Simulation summary

* LaAuO2 (lanthanum gold oxide) (space group R-3m, no. 166): HISS calculated min. direct gap 4.156 eV
* ScGe (scandium germanide) (space group Cmcm, no. 63): DFT-LDA D(E) averaged from about 0.2 eV below to about 0.2 eV above EF 0.497 states/eV per atom, mean Fermi velocity ⟨vF⟩ 4.490 10⁵ m/s
* Rb2TlInO4 (rubidium thallium indium oxide) (space group P2/m, no. 10): r²SCAN low-frequency dielectric constant 12.0
* InLaPt2Al2 intermetallic (space group P-3m1, no. 164): GGA-PBEsol elastic stiffness coefficient c33 121.2 GPa, elastic stiffness coefficient c44 38.99 GPa, ν_VRH 0.337, longitudinal acoustic velocity (polycrystalline average) 4.084 km/s, transverse sound velocity vt of the polycrystalline aggregate 2.026 km/s, Debye temperature from elastic constants 250.7 K
* Mg2CdZnTe2Se2 (space group Pmm2, no. 25): evGW0@r2SCAN calculated band-gap energy 2.69 eV
* ZrRuFePb intermetallic (space group F-43m, no. 216), constrained to the ZrRuFeSn lattice: GGA-PBEsol net spin moment 0.00 μB per atom
* CaCo2SiSb (space group I4mm, no. 107), under biaxial strain of -1.2% in the (001) plane: HSE cell volume per atom 16.6 A^3/atom
* Li2Nb2Se3Te (space group P3m1, no. 156): GGA-PBEsol (remark: doubtful) orientationally averaged electronic relative permittivity εr,∞ 14.02, zero-frequency electronic refractive index (directional average) 3.744
* VRh3 (space group Pm-3m), -1.2% uniaxial strain along [001]: HSE min. optical phonon freq. at Γ (imag. as negative) 121.0 cm-1
* HgMg2ZnSeTe3 (space group Amm2, no. 38): DD-r2SCANH+SOC calculated band-gap energy 1.48 eV
* Na2Li2SnO4 (sodium lithium tin oxide) (space group C2/m, no. 12): r2SCAN+D3(BJ)-ATM (remark: doubtful) harmonic average of the effective mass of holes over crystal directions 1.783 m_0
* Mo2RuCu intermetallic (space group Cmmm, no. 65): GGA-PBEsol formation enthalpy 0.15 eV atom⁻¹